Simulation summary

tetragonal BaAuZn3 (I4mm, no. 107) | r2SCAN meta-GGA | calculated band gap in the presence of spin-orbit coupling 0.00 eV
Yb2SbI (R-3m) | r2SCAN+rVV10 | calculated band gap in the presence of spin-orbit coupling 0.00 eV
ScHfRh4Si2 (Amm2) | r2SCAN meta-GGA | calculated band gap in the presence of spin-orbit coupling 0.00 eV
tetragonal YCuSbO (P4/nmm, no. 129) | HSE06 hybrid DFT | calculated band gap in the presence of spin-orbit coupling 0.00 eV
Ce8TaS17 (C2/m) | r2SCAN meta-GGA | calculated band gap in the presence of spin-orbit coupling 0.00 eV
hexagonal MgPtIn (P-62m, no. 189) | r2SCAN meta-GGA | calculated band gap in the presence of spin-orbit coupling 0.00 eV
tetragonal Sr2CuGa3Sn4 (P-4m2, no. 115) | r2SCAN meta-GGA | calculated band gap in the presence of spin-orbit coupling 0.00 eV
triclinic ordered Ba0.75Sr0.25MoO4 (P1, no. 1) | HSE06 hybrid DFT | calculated band gap in the presence of spin-orbit coupling 5.48 eV
monoclinic Na2MnSb2S6 (C2/m, no. 12) | r2SCAN meta-GGA | calculated band gap in the presence of spin-orbit coupling 0.00 eV
orthorhombic MgIr2Sn2 (Pmmn, no. 59) | r2SCAN meta-GGA | calculated band gap in the presence of spin-orbit coupling 0.00 eV
rhombohedral Ca3Au8Sn (R3m, no. 160) | r2SCAN meta-GGA | calculated band gap in the presence of spin-orbit coupling 0.00 eV
cubic Ca3Pt4Sn4 (I-43m, no. 217) | r2SCAN meta-GGA | calculated band gap in the presence of spin-orbit coupling 0.00 eV
Tl4Dy3ErS8 (R-3m) | HSE06 hybrid DFT (remark: 4f levels left out) | calculated band gap in the presence of spin-orbit coupling 1.87 eV
Ba4CaZr5O15 (I-42m) | HSE06 hybrid DFT | calculated band gap in the presence of spin-orbit coupling 4.83 eV
rhombohedral Pd2PtAg2 (R-3m, no. 166) | r2SCAN meta-GGA | calculated band gap in the presence of spin-orbit coupling 0.00 eV
NbSbTe4 (Cmc21) | r2SCAN+rVV10 | calculated band gap in the presence of spin-orbit coupling 0.00 eV
rhombohedral YbZr4S8 (R-3m, no. 166) | r2SCAN meta-GGA | calculated band gap in the presence of spin-orbit coupling 0.00 eV
tetragonal Fe4Pt (I4/m, no. 87) | r2SCAN meta-GGA | calculated band gap in the presence of spin-orbit coupling 0.00 eV
cubic Tl4Pa3NbO12 (Im-3m, no. 229) | HSE06 hybrid DFT | calculated band gap in the presence of spin-orbit coupling 3.38 eV
DyMnSn2 (Pbam) | r2SCAN meta-GGA (remark: 4f levels left out) | calculated band gap in the presence of spin-orbit coupling 0.00 eV
TaMoIr2 (P4/mmm) | r2SCAN meta-GGA | calculated band gap in the presence of spin-orbit coupling 0.00 eV
monoclinic ordered Mg0.125Zn0.875O (Cm, no. 8) | HSE06 hybrid DFT | calculated band gap in the presence of spin-orbit coupling 2.81 eV
tetragonal Sc2ZrAu2 (P4/mbm, no. 127) | r2SCAN meta-GGA | calculated band gap in the presence of spin-orbit coupling 0.00 eV
Ta4Fe7Ge6 (Im-3m) | r2SCAN meta-GGA | calculated band gap in the presence of spin-orbit coupling 0.00 eV